B4 Eu2 Rh4 Ru1 in #69
functional: r2SCAN
d_NN(Rh–B): 2.12 Å
d_NN(Ru–B): 2.16 Å
d_NN(Eu–B): 3.00 Å

Ca2SiSe4 in Ama2
functional: r2SCAN+rVV10
d_NN(Si–Se): 2.27 Å
d_NN(Ca–Se): 2.84 Å

C18H6Br2N2O2 in P21/c
functional: r2SCAN+rVV10
d_NN(C–H): 1.08 Å
d_NN(C–O): 1.21 Å
d_NN(C–N): 1.33 Å
nearest-neighbour C–C distance: 1.38 Å
d_NN(C–Br): 1.90 Å

Ca2ZnF6 in P21/c
functional: r2SCAN
d_NN(Zn–F): 1.97 Å
d_NN(Ca–F): 2.26 Å

Mg2 Rh2 Ti1 in #65
functional: r2SCAN
d_NN(Ti–Rh): 2.62 Å
d_NN(Mg–Rh): 2.73 Å

Ag1 Au6 La2 in #164
functional: r2SCAN
d_NN(Ag–Au): 2.73 Å
d_NN(La–Au): 3.22 Å

KGdMnS3 in Cmcm
functional: r2SCAN+rVV10
d_NN(Mn–S): 2.34 Å
d_NN(Gd–S): 2.77 Å
d_NN(K–S): 3.22 Å

WOTe7Cl5 in Pcca
functional: r2SCAN+rVV10
d_NN(W–O): 1.74 Å
d_NN(W–Cl): 2.35 Å
nearest-neighbour Te–Te distance: 2.76 Å
d_NN(Te–Cl): 3.14 Å

InTa2Se2S2 in Imm2
functional: r2SCAN
d_NN(Ta–S): 2.44 Å
d_NN(Ta–Se): 2.60 Å
d_NN(In–Se): 3.15 Å

TaNbGaC in P63mc
functional: r2SCAN
d_NN(Ta–C): 2.17 Å
d_NN(Nb–C): 2.19 Å
d_NN(Ta–Ga): 2.82 Å

F8 In1 La1 Na2 in #47
functional: r2SCAN
d_NN(In–F): 2.17 Å
d_NN(Na–F): 2.33 Å
d_NN(La–F): 2.38 Å

HfTa4Fe5 in P4/mmm
functional: r2SCAN
d_NN(Ta–Fe): 2.61 Å
d_NN(Hf–Fe): 2.74 Å

Sb4 Sn5 Te1 in #71
functional: r2SCAN+rVV10
d_NN(Sn–Sb): 3.03 Å
d_NN(Sn–Te): 3.06 Å

F8 Li2 Nb1 Sr1 in #82
functional: r2SCAN
d_NN(Li–F): 1.90 Å
d_NN(Nb–F): 2.09 Å
d_NN(Sr–F): 2.43 Å

Ga3 Ir4 La2 Mn1 in #115
functional: r2SCAN
d_NN(Ir–Ga): 2.49 Å
d_NN(Mn–Ir): 2.54 Å
d_NN(La–Ga): 3.26 Å

Cl2 Pu1 S2 in #12
functional: r2SCAN+rVV10
nearest-neighbour S–S distance: 2.04 Å
d_NN(Pu–Cl): 2.70 Å

Cr1 P1 Ti1 in #62
functional: r2SCAN
d_NN(Cr–P): 2.37 Å
d_NN(Ti–P): 2.53 Å

C5H15B10IO2 in #2
functional: r2SCAN+rVV10
d_NN(C–H): 1.08 Å
d_NN(H–B): 1.18 Å
d_NN(C–O): 1.21 Å
nearest-neighbour C–C distance: 1.50 Å
nearest-neighbour B–B distance: 1.76 Å
d_NN(B–I): 2.18 Å

Bi2AuO5 in P4/ncc
functional: r2SCAN
d_NN(Au–O): 1.98 Å
d_NN(Bi–O): 2.31 Å

Ca2Zr2BiSb in P4mm
functional: r2SCAN+rVV10
d_NN(Zr–Sb): 3.06 Å
d_NN(Zr–Bi): 3.13 Å
d_NN(Ca–Bi): 3.19 Å
d_NN(Ca–Sb): 3.19 Å

Br6 Se1 Sn4 in #8
functional: r2SCAN+rVV10
d_NN(Sn–Se): 2.68 Å
d_NN(Sn–Br): 2.78 Å

Ru2MnAl in Fm-3m
functional: r2SCAN
d_NN(Ru–Al): 2.57 Å
d_NN(Ru–Mn): 2.57 Å

Ca2 Ge1 Te4 in #62
functional: r2SCAN+rVV10
d_NN(Ge–Te): 2.57 Å
d_NN(Ca–Te): 3.11 Å

Ga3 Pt12 W1 in #123
functional: r2SCAN
d_NN(Pt–Ga): 2.67 Å
nearest-neighbour Pt–Pt distance: 2.74 Å
d_NN(W–Pt): 2.74 Å

Nb5Ru6In in P2/m
functional: r2SCAN
d_NN(Nb–Ru): 2.69 Å
d_NN(Ru–In): 2.77 Å

Co1 Sb1 Y1 in #62
functional: r2SCAN
d_NN(Co–Sb): 2.59 Å
d_NN(Y–Co): 2.93 Å

yttrium fluorosulfide in #62
functional: r2SCAN
d_NN(Y–F): 2.28 Å
d_NN(Y–S): 2.70 Å

Rh1 Sc6 Sn2 in #189
functional: r2SCAN
d_NN(Sc–Rh): 2.67 Å
d_NN(Sc–Sn): 3.06 Å

In2 Nb1 Pd3 in #123
functional: r2SCAN
d_NN(Nb–Pd): 2.83 Å
d_NN(Pd–In): 2.84 Å

Cu2 Ni3 Zn4 in #12
functional: r2SCAN
d_NN(Ni–Zn): 2.45 Å
d_NN(Cu–Zn): 2.50 Å

Y2In2Al in C2/m
functional: r2SCAN
d_NN(In–Al): 2.74 Å
d_NN(Y–In): 3.15 Å

SmZnTl in P63/mmc
functional: r2SCAN
d_NN(Zn–Tl): 2.69 Å
d_NN(Sm–Zn): 3.30 Å